DFT results

compound; space group; method; remark; net moment [μB/atom]
rhombohedral Li₃MgNi₄O₈; R-3m; r2SCAN meta-GGA; -; 0.3
rhombohedral NaInO₂; R-3m; HSE06+D3; -; 0.0
trigonal ZnMnTeO₆; P-31c; r2SCAN+U; -; 0.0
GaTi4S8; F-43m; r2SCAN meta-GGA; -; 0.0
Sc6As5S; C2/m; r2SCAN meta-GGA; -; 0.0
triclinic Ga₂SiO₅; P-1; r2SCAN meta-GGA; -; 0.0
monoclinic HfO₂; P2₁/c; r2SCANh; -; 0.0
Nd3Cu3Sb4; I-43d; r2SCAN+rVV10; 4f moments left out; 0.0
hexagonal Sc₂HgN; P6₃/mmc; r2SCAN meta-GGA; -; 0.0
trigonal Bi₂Mg₄O₉; P-3c1; r2SCAN0; -; 0.0
trigonal ZrTi₂N₂; P-3m1; r2SCAN meta-GGA; the magnetic order is undecided; 0.1
TlTiSbO6; P312; r2SCAN meta-GGA; -; 0.0
cubic Ba₂BiScO₆; Fm-3m; r2SCANh; -; 0.0
tetragonal Ti₂Ta₅; I4/mmm; r2SCAN meta-GGA; -; 0.0
monoclinic Ga₄TiO₈; C2/m; r2SCAN meta-GGA; -; 0.0
Mn3CrSe6; R-3; r2SCAN meta-GGA; -; 1.5
tetragonal ScHfTi₂Sb₂; I4mm; DFT (PBEsol); -; 0.0
monoclinic PbY₂Te₄; P2/m; HSE06 hybrid DFT; -; 0.0
hexagonal Sc₆OsTe₂; P-62m; r2SCAN meta-GGA; -; 0.0
InWO4; C2/m; r2SCAN meta-GGA; -; 0.0
trigonal SnAs₄S₇; P-3m1; HSE06+D3; -; 0.0
PdSn; Pnma; r2SCAN meta-GGA; -; 0.0
Pt2CdZn; P4/mmm; r2SCAN meta-GGA; -; 0.0
LaRh3Sb2; C2/m; r2SCAN meta-GGA; -; 0.0